First-principles data

ωB97M-V/SMD//B3LYP-D4 run on second transition state in the aqueous cleavage of the Si-C bond of Si(OH)F2-CH3 (a cluster model of a low-k organosilicate) by OH⁻, 3 further explicit waters, etchant at 1 mol/L, associative path; at this point: Si-C breaks and 2 H transfers finished: Si-C Wiberg bond order (bond to the leaving group) = 0.24, intrinsic atomic orbital charge on the central Si = 1.96 e, intrinsic atomic orbital charge on the leaving C = -0.98 e
ωB97M-V/SMD//B3LYP-D4 run on first intermediate in the aqueous cleavage of the Si-C bond of Si(OH)3-CH2SiH3 (a cluster model of SiC or SiCO) by acid hydrolysis with H3O⁺, 1 further explicit water, etchant at 1 mol/L, dissociative path; at this point: with the bond whole finished: Si-C Wiberg bond order (bond to the leaving group) = 0.32, intrinsic atomic orbital charge on the central Si = 1.97 e, intrinsic atomic orbital charge on the leaving C = -1.01 e
ωB97M-V/SMD//B3LYP-D4 run on first intermediate in the aqueous cleavage of the Si-C bond of Si(OH)3-C(SiH3)3 (a cluster model of SiC or SiCO) by HF, 3 further explicit waters, etchant at 1 mol/L, associative path; at this point: adduct finished: Si-C Wiberg bond order (bond to the leaving group) = 0.67, intrinsic atomic orbital charge on the central Si = 1.82 e, intrinsic atomic orbital charge on the leaving C = -1.45 e, Si-F Wiberg bond order (new bond) = 0.45
ωB97M-V/SMD//B3LYP-D4 run on first intermediate in the aqueous cleavage of the Si-C bond of SiF3-CH3 (a cluster model of a low-k organosilicate) by water, 4 further explicit waters, in pure water, associative path; at this point: adduct finished: Si-C Wiberg bond order (bond to the leaving group) = 0.80, intrinsic atomic orbital charge on the central Si = 1.93 e, intrinsic atomic orbital charge on the leaving C = -0.94 e, Si-O Wiberg bond order (new bond) = 0.41
ωB97M-V/SMD//B3LYP-D4 run on intermediate in the aqueous cleavage of the Si-C bond of Si(OH)3-C2H5 (a cluster model of a low-k film, as made or after a plasma) by HF, 3 further explicit waters, etchant at 1 mol/L, associative path; at this point: adduct finished: Si-C Wiberg bond order (bond to the leaving group) = 0.74, intrinsic atomic orbital charge on the central Si = 1.82 e, intrinsic atomic orbital charge on the leaving C = -0.73 e, Si-F Wiberg bond order (new bond) = 0.44
ωB97M-V/SMD//B3LYP-D4 run on intermediate in the aqueous cleavage of the Si-C bond of Si(OH)3-CH2SiH3 (a cluster model of SiC or SiCO) by water, 4 further explicit waters, in pure water, associative path; at this point: adduct finished: Si-C Wiberg bond order (bond to the leaving group) = 0.72, intrinsic atomic orbital charge on the central Si = 1.77 e, intrinsic atomic orbital charge on the leaving C = -1.11 e
ωB97M-V/SMD//B3LYP-D4 run on Si(OH)3–C(SiH3)3 molecule in water, prior to attack on the bond marked by the dash finished: Si-C Wiberg bond order (bond to the leaving group) = 0.73, intrinsic atomic orbital charge on the central Si = 1.84 e, intrinsic atomic orbital charge on the leaving C = -1.47 e, HOMO energy = -10.714 eV, LUMO energy (may be a diffuse state) = 0.751 eV
ωB97M-V/SMD//B3LYP-D4 run on intermediate in the aqueous cleavage of the Si-C bond of Si(CH2SiH3)2F-CH2SiH3 (a cluster model of SiC or SiCO) by acid hydrolysis with H3O⁺, 3 further explicit waters, etchant at 1 mol/L, direct path with no adduct; at this point: with the bond whole finished: Si-C Wiberg bond order (bond to the leaving group) = 0.47, intrinsic atomic orbital charge on the central Si = 1.74 e, intrinsic atomic orbital charge on the leaving C = -1.01 e
ωB97M-V/SMD//B3LYP-D4 run on the first transition state in the aqueous cleavage of the Si-C bond of Si(OH)3-CH2SiH3 (a cluster model of SiC or SiCO) by F⁻, 1 further explicit water, etchant at 1 mol/L, associative path; at this point: Si-F forms finished: Si-C Wiberg bond order (bond to the leaving group) = 0.75, intrinsic atomic orbital charge on the central Si = 1.82 e, intrinsic atomic orbital charge on the leaving C = -1.12 e, Si-F Wiberg bond order (forming bond) = 0.21
ωB97M-V/SMD//B3LYP-D4 run on aqueous Si(OH)2F-CH3, before any attack on the bond shown by the dash finished: Si-C Wiberg bond order (bond to the leaving group) = 0.83, intrinsic atomic orbital charge on the central Si = 1.91 e, intrinsic atomic orbital charge on the leaving C = -0.95 e, HOMO energy = -11.756 eV, LUMO energy (may be a diffuse state) = 0.713 eV
ωB97M-V/SMD//B3LYP-D4 run on the first transition state in the aqueous cleavage of the Si-C bond of SiF3-CH3 (a cluster model of a low-k organosilicate) by water (helped by NH3), 3 further explicit waters, etchant at 1 mol/L, associative path; at this point: Si-O forms and H transfer finished: Si-C Wiberg bond order (bond to the leaving group) = 0.85, intrinsic atomic orbital charge on the central Si = 2.01 e, intrinsic atomic orbital charge on the leaving C = -0.96 e, Si-O Wiberg bond order (forming bond) = 0.06
ωB97M-V/SMD//B3LYP-D4 run on intermediate in the aqueous cleavage of the Si-C bond of Si(OH)3-CH2CH2SiH3 (a cluster model of SiC or SiCO) by HF, 3 further explicit waters, etchant at 1 mol/L, associative path; at this point: adduct finished: Si-C Wiberg bond order (bond to the leaving group) = 0.74, intrinsic atomic orbital charge on the central Si = 1.81 e, intrinsic atomic orbital charge on the leaving C = -0.71 e, Si-F Wiberg bond order (new bond) = 0.45